Calculated properties

| Compound | Case | Method | Remark | Result |
|---|---|---|---|---|
| bcc Mo(110) / Al-terminated Cmmm Al2Ti(001) junction | layers listed bottom to top, 14:4 commensurate supercell, up to 2.4% strain, close-packed directions misaligned by 5° between successive crystals | DFT (r2SCAN) | an idealized interface | d_int between the lower Mo and the upper Al₂Ti 2.24 angstrom; shortest Mo-Al distance between the lower Mo and the upper Al₂Ti 2.55 angstrom |
| 15 atomic planes of N-terminated cubic (rock-salt) TiN(111) sandwiched between two fcc Ir(111) electrodes | lowest layer named first, shared in-plane supercell holding 16:13:16 surface cells, peak strain 0.5%, angle between close-packed rows across the lower interface 14°, across the upper 14°, metal on the two sides in twinned orientations | DFT (r2SCAN) | an idealized interface; a lower structure may exist | TiN/upper Ir interfacial interlayer spacing 1.87 angstrom; shortest N-Ir distance across the top TiN/Ir interface 1.99 angstrom; shortest Ti-Ir distance across the top TiN/Ir interface 2.94 angstrom |
| D022 Al3Nb(112) / 7 atomic planes of Ta-terminated rock-salt TaN(111) / D022 Al3Nb(112) junction | bottom layer first, near-coincidence cell with 3, 10 and 3 surface unit cells, strain no more than 1.4%, twist angles between neighbouring crystals' close-packed directions θ1 = 28°, θ2 = 28°, parallel lead orientations (no twin) | DFT (r2SCAN) | an idealized interface; a lower structure may exist | interlayer distance between TaN and the upper Al₃Nb 2.44 angstrom; shortest interfacial N-Al distance, TaN to top Al₃Nb 3.52 angstrom; shortest interfacial Ta-Al distance, TaN to top Al₃Nb 2.62 angstrom; shortest interfacial Ta-Nb distance, TaN to top Al₃Nb 2.78 angstrom |
| Ru(hcp)(0001) / TiN(NaCl-type)(111), 15 atomic planes, N-terminated / Ru(hcp)(0001) | bottom-up layer order, 9:7:9 surface meshes in the common cell, largest strain 1.6%, in-plane misorientation of close-packed rows 19° between layers 1 and 2 and 19° between layers 2 and 3 | DFT (r2SCAN) | an idealized interface | lower Ru/TiN interfacial interlayer spacing 1.77 angstrom; shortest Ru-N distance across the bottom TiN/Ru interface 2.00 angstrom; shortest Ru-Ti distance across the bottom TiN/Ru interface 2.83 angstrom |